LDA predicts that C2HfTaV (space group R3m) has a D(E) averaged from about 0.2 eV below to about 0.2 eV above E_F of 0.406 states/eV per atom.
LDA gives a 2D slab of LuTe3 (lutetium tritelluride) (remark: doubtful) a D(E) averaged from about 0.2 eV below to about 0.2 eV above E_F of 0.251 states/eV per atom.
r2SCAN gives Au3Cu3Sn2 (space group Amm2) a D(E) averaged from about 0.2 eV below to about 0.2 eV above E_F of 0.258 states/eV per atom.
WC predicts that AlCTi3 (space group Pm-3m) has a D(E) averaged from about 0.2 eV below to about 0.2 eV above E_F of 0.588 states/eV per atom.
LDA predicts that CuO4Zn3 (space group Pm) has a D(E) averaged from about 0.2 eV below to about 0.2 eV above E_F of 0.546 states/eV per atom.
r²SCAN+rVV10 predicts that C2HfN3Nb4 (space group R3m) ((0001) biaxial strain, ε = +0.8%) has a D(E) averaged from about 0.2 eV below to about 0.2 eV above E_F of 0.334 states/eV per atom.
LDA (VWN) predicts that Al2AsN (space group P4/mmm) (uniaxially strained by -4.5% along [100], zero transverse strain) has a D(E) averaged from about 0.2 eV below to about 0.2 eV above E_F of 0.132 states/eV per atom.
PBE gives S2Se2TaW (space group P-6m2) (sheared by +3.38% between the [11-20] and [0001] axes) a D(E) averaged from about 0.2 eV below to about 0.2 eV above E_F of 0.448 states/eV per atom.